Calculated properties

* MgCdZnS3 (P3m1): PET-OMat-S+D3(BJ) (machine-learned potential) volume per atom 22 Å3/atom
* TiNbGe2 (Cmmm): MACE-MPA-0 (machine-learned potential) min. optical phonon freq. at Γ (imag. as negative) -50.21 cm⁻¹
* V2WCN2 (Pm): WC (remark: doubtful: it includes the strain energy of another functional's geometry) ΔEf -0.6 eV atom⁻¹
* Au2BiGaO4 (P-3m1): DFT-PBEsol GH 28.11 GPa, E_VRH 78.10 GPa, elastic stiffness constant C11 122.1 GPa, elastic stiffness constant C12 71.63 GPa, elastic stiffness constant C13 126.1 GPa
* Sr2FeTeO6 (I4/m): DFT-PBEsol volume per atom 13 Å3/atom
* CoAgSi2 (Pmn21): DFT-PBE volume per atom 15 Å3/atom
* pyrochlore Y2Ge2O7 (Fd-3m): DFT-PBE hole effective mass mh* harmonically averaged over directions 1.570 m_e
* MgZnO2 (R3m), +1.2% biaxial strain in the (0001) plane: DFT-PBEsol (remark: without LO-TO splitting) highest-frequency Γ mode without LO–TO splitting 533 cm⁻¹
* ordered Ta0.5Nb0.5As0.5P0.5 (Imm2): DFT (r2SCAN) DOS near EF (about ±0.2 eV) 0.132 states/eV per atom
* AuCuSn8 (C222): DFT (r2SCAN) (remark: doubtful: it includes the strain energy of another functional's geometry) ΔEf 0.1 eV atom⁻¹
* KFeF3 (P4/mmm), strained +1.5% in shear between [001] and [110]: DFT-PBEsol net magnetic moment μ 0.0 Bohr magnetons per atom
* HfTi3Nb2N6 (P3m1), at 4 GPa: CHGNet 0.3.0 (machine-learned potential) volume per atom 10 Å3/atom
* TiSiO4 (P2): DFT-PBEsol calculated energy band gap 4.0 eV
* HfS2, nanosheet, in the unit cell of TiS2: DFT (LDA) calculated direct band gap 1.306 eV
* ZrSiC2 (R3m): DFT-PBE hole effective mass mh* harmonically averaged over directions 0.819 m_e
* Pb4SnSe5 (I4/mmm), -1% biaxial strain in the (001) plane: RPBE volume per atom 31 Å3/atom
* Ba2AuGaCl8 (P4mm): PET-MAD-S 1.6 (machine-learned potential) (remark: doubtful: it includes the strain energy of another functional's geometry) ΔEf -1.8 eV atom⁻¹
* KYSn2O6 (Fm-3m): MACE-MPA-0 (machine-learned potential) (remark: without LO-TO splitting) highest-frequency Γ mode without LO–TO splitting 814 cm⁻¹
* NiPb2 (Pnnm), on the lattice of NiSb2: AM05 DOS near EF (about ±0.2 eV) 0.541 states/eV per atom
* pyrochlore Y2Mn2O7, under uniaxial strain of -2.25% in the [001] direction, other dimensions fixed: DFT-PBEsol (remark: doubtful) hole effective mass mh* harmonically averaged over directions 1.926 m_e
* Ag2AuIn (Fm-3m), in the unit cell of Pd2AuIn: DFT-PBE DOS near EF (about ±0.2 eV) 0.258 states/eV per atom, average vF 13.63 10⁵ m/s
* In5AlP6 (Immm): PET-OMat-S (machine-learned potential) min. optical phonon freq. at Γ (imag. as negative) -105.8 cm⁻¹
* Bi2Sb2Se3STe2 (Pm), +0.75% shear strain between [100] and [010]: PBE+D3(BJ) ΔE vs. the undeformed cell 0.141 meV/atom, shearing stress (τ) 0.212 GPa
* MoTaSe4, nanosheet: DFT-PBE calculated energy band gap 0.0 eV